Computed values

formula; symmetry; experiment; theory; remark; result
CaF₂ (110)/Ca₃SiO (100) interface; -; -; r2SCAN+rVV10; -; "work of separation W_sep 1.14 J m-2; shortest nearest-neighbour distance across the interface 2.21 angstrom; interface dipole potential -0.790 eV"
NaNbO₃/NaSbO₃ heterojunction, pseudomorphic on NaTa₀.₅Sb₀.₅O₃(001); -; -; a dielectric-dependent hybrid + spin-orbit coupling; -; "valence band offset ΔEv (positive if lower in NaSbO₃) 0.691 eV; calculated energy gap of NaNbO₃ 3.54 eV; calculated energy gap of NaSbO₃ 3.66 eV"
Ta₂C (011̄1)/ScPt₃ (110) interface, fit 2; -; -; r2SCAN+rVV10; -; "work of separation W_sep 4.70 J m-2; shortest nearest-neighbour distance across the interface 2.10 angstrom; ΔΦ (Ta₂C relative to ScPt₃) -0.275 eV"
CdS0.375Se0.5625Te0.0625/ZnTe on ZnTe(001); -; -; HSE06 + spin-orbit coupling; -; "conduction band offset ΔEc (positive if lower in CdS₀.₃₇₅Se₀.₅₆₂₅Te₀.₀₆₂₅) 1.34 eV; valence band offset ΔEv (positive if lower in ZnTe) -0.777 eV; calculated energy gap of CdS₀.₃₇₅Se₀.₅₆₂₅Te₀.₀₆₂₅ 1.43 eV; calculated energy gap of ZnTe 1.99 eV"
RuAl (100)/SnO₂ (100) interface, fit 2; -; -; r2SCAN+rVV10; this method failed a lab check: work of separation; work of separation W_sep 2.72 J m-2
RbErS₂ (101̄1) grown on AlN (101̄0); -; -; r2SCAN+rVV10 with HSE06 band edges; 4f levels left out; "valence band offset ΔEv (positive if lower in AlN) 0.0678 eV; conduction band offset ΔEc (positive if lower in AlN) -2.41 eV"
Fm-3m CaF2(110) on R-3 ZnSnF6(01-12); -; -; r2SCAN+rVV10; -; "work of separation W_sep 0.272 J m-2; shortest nearest-neighbour distance across the interface 2.35 angstrom; interface dipole potential 0.239 eV"
In0.3125Ga0.6875As/In0.125Al0.3125Ga0.5625As on In0.25Ga0.75As(001); -; -; HSE06 + spin-orbit coupling; -; "conduction band offset ΔEc (positive if lower in In₀.₃₁₂₅Ga₀.₆₈₇₅As) 0.446 eV; valence band offset ΔEv (positive if lower in In₀.₁₂₅Al₀.₃₁₂₅Ga₀.₅₆₂₅As) 0.161 eV; calculated energy gap of In₀.₃₁₂₅Ga₀.₆₈₇₅As 0.809 eV; calculated energy gap of In₀.₁₂₅Al₀.₃₁₂₅Ga₀.₅₆₂₅As 1.42 eV"
Ti (101̄0)/AlN (112̄0) stack, fit 2; -; -; r2SCAN+rVV10 with HSE06 band edges; this method failed a lab check: a barrier's change between two metals on one substrate; "Schottky barrier Φn 2.80 eV; Schottky barrier Φp 2.84 eV"
(010) W₉Nb surface; P2/m, No. 10; -; DFT-r2SCAN; -; surface energy per unit area 3.41 J m-2
θ-TaN; P-6m2; TaN (phase not stated): formation enthalpy = -58.2 kcal/mol (298 K); DFT-r2SCAN; -; E_f -1.34 eV per atom
TiW (110) [bcc (110)]/YScO₃ (100) stack; -; -; r2SCAN+rVV10 with HSE06 band edges; this method failed a lab check: a barrier's change between two metals on one substrate; "Schottky barrier Φn 1.78 eV; Schottky barrier Φp 4.52 eV"
NaCl (100)/Ca₄Al₆O₁₃ (100) interface; -; -; r2SCAN+rVV10; -; "work of separation W_sep 0.630 J m-2; shortest nearest-neighbour distance across the interface 2.26 angstrom; interface dipole potential 0.993 eV"
W (110)–ScPO₄ (100) (zircon structure) interface; -; -; r2SCAN+rVV10 with HSE06 band edges; -; Schottky barrier Φn 2.07 eV
TiGe₂ (010)/Ba₃V₂O₈ (0001) stack; -; -; r2SCAN+rVV10 with HSE06 band edges; this method failed a lab check: a barrier's change between two metals on one substrate; "Schottky barrier Φn 3.35 eV; Schottky barrier Φp 1.99 eV"
PtSe₂ monolayer/WSi₂ (110); -; -; r2SCAN+rVV10; -; "work of adhesion W_adh for rigid separation 1.21 J m-2; equilibrium interlayer distance deq 2.58 angstrom; work function Φ of the contact 4.27 eV; vacuum level (VL) shift due to the added sheet 0.624 eV"
Li/GaP (001) contact; -; -; DFT-r2SCAN; -; interface energy -2.53 J m-2
P63/mmc Ru(0001) on Cmcm InPO4(010); -; -; r2SCAN+rVV10; -; "shortest nearest-neighbour distance across the interface 2.04 angstrom; interface dipole potential -1.48 eV"
NiSi (001)/Ni₃S₂ (011̄2) interface; -; -; r2SCAN+rVV10; -; "work of separation W_sep 2.80 J m-2; shortest nearest-neighbour distance across the interface 2.20 angstrom; ΔΦ (NiSi relative to Ni₃S₂) -0.640 eV"
BP (100)/ScAlN₂ (010) [wurtzite (10-10)] interface; -; -; r2SCAN+rVV10; -; "work of separation W_sep 2.85 J m-2; shortest nearest-neighbour distance across the interface 1.37 angstrom; interface dipole potential 3.53 eV"
P-3m1 Ti2O(01-11) on P63/mmc Li3P(10-10); -; -; r2SCAN+rVV10; -; "shortest nearest-neighbour distance across the interface 1.92 angstrom; interface dipole potential 1.65 eV"
MgBr₂ (0001)/InGaZnO₄ (112̄0) interface; -; -; r2SCAN+rVV10; -; "work of separation W_sep 0.263 J m-2; shortest nearest-neighbour distance across the interface 3.07 angstrom; interface dipole potential -0.253 eV"
Al (111)/NiTiO₃ (0001) interface; -; -; r2SCAN+rVV10; this method failed a lab check: work of separation; work of separation W_sep 3.69 J m-2
SrCl₂ (111)/HgI₂ (001) interface; -; -; r2SCAN+rVV10; -; "work of separation W_sep 0.207 J m-2; shortest nearest-neighbour distance across the interface 3.54 angstrom; interface dipole potential 0.259 eV"